DFT results

Calculations on a (100)-oriented tetragonal Lu2Ge2O7 surface with r2SCAN yield a surface formation energy of 1.55 J/m^2.